r2SCAN run on Cu4Dy4K2S9 (C2/m) finished: electron effective mass along b = 0.30 m₀, effective electron mass in the a direction = 1.0 m₀
r2SCAN run on Ba2O3Zn (C2/c) finished: mean Ba Bader volume = 23.7 Å³, mean Zn Bader volume = 10.8 Å³, mean O Bader volume = 15.4 Å³
r2SCAN+rVV10 shifted to the HSE06 gap run on C16H16N6O8 (C2) finished: static index of refraction (electronic only) = 1.76, electronic dielectric constant = 3.11, 589 nm refractive index = 1.81, birefringence Δn at long wavelengths = 0.331, 589 nm birefringence = 0.383, ν_d = 21
r2SCAN+rVV10 shifted to the HSE06 gap run on NbP2S6 (P1) finished: n(589 nm) at 43° from c = 2.61, refractive index at 589 nm for light polarized at 33° to b = 2.96, n(589 nm) at 17° from the a axis = 3.03
r2SCAN run on Ru4Ti5Zn (P4/mmm), ruthenium-99 Mössbauer spectra finished: mean isomer shift δ with respect to metallic ruthenium = 0.05 mm/s
r2SCAN+rVV10 run on C13H15NO (P-1) finished: magnitude of the N quadrupole coupling constant = 3.15 MHz, highest NQR transition frequency for N = 2.71 MHz
r2SCAN+rVV10 run on S8Sb3Ti (R-3m) finished: interband part of Im ε(ω) at a photon energy of 3 eV = 4.2, interband part of Im ε(ω) at a photon energy of 5 eV = 17
r2SCAN+rVV10 run on AlGaP2S8 (P222) finished: mean Ga Bader volume = 12.5 Å³, mean Al Bader volume = 5.2 Å³, mean P Bader volume = 10.7 Å³, mean S Bader volume = 32.9 Å³
r2SCAN run on Mg2Ni2Sn (C2/c) finished: V_zz at the Mg nucleus = 0.96 ×10²¹ V/m², (V_xx − V_yy)/V_zz at the Mg site = 0.98, magnitude of the Mg quadrupole coupling constant = 4.64 MHz, highest NQR transition frequency for Mg = 1.23 MHz, V_zz at the Ni nucleus = -1.55 ×10²¹ V/m², (V_xx − V_yy)/V_zz at the Ni site = 0.95
r2SCAN run on Ga3GeY2 (Pmm2) finished: ε′(633 nm) = 3.5, ε″(633 nm) = 32
r2SCAN run on AgGeSc (P-62m) finished: C_abs/V of a small sphere in water (400–700 nm) = 12 μm²/μm³, C_abs/V of a small sphere in water (700–1350 nm) = 4.1 μm²/μm³
r2SCAN run on Y2ScNi9 (R-3m) finished: formation energy per atom = -0.3 eV atom⁻¹
r2SCAN+U run on Gd2O7V2 (C2) finished: calculated logarithmic volume derivative of the minimum direct bandgap = -1.15 eV, normalized volume derivative of the magnetic moment, (V/M)(dM/dV) = 0.06, bulk modulus −V(∂P/∂V) = 118 GPa
r2SCAN run on CoLa2NZn (P4/mmm) finished: width of the energy range where the principal components of Re ε differ in sign = 0.00 eV, ⟨ε_2^inter⟩ (800–2500 nm) = 32
HSE06 run on As3La6P2Sb (C2/m) finished: calculated band gap with SOC = 0.00 eV
r2SCAN run on ordered Sn0.5Ge0.5P (Ima2) finished: formation energy per atom = 0.1 eV atom⁻¹